First-principles data

With DFT (PBEsol), we obtain for MgCd3SSe3 (space group R3m, #160) (+2% isotropic strain within the (0001) plane) a computed band gap Eg of 0.84 eV. Measurements on WSe2 (P63/mmc) find a band gap of 1.21 eV (indirect, bulk). Calculations on 2H-tungsten diselenide with HSEsol yield a computed band gap Eg of 1.43 eV.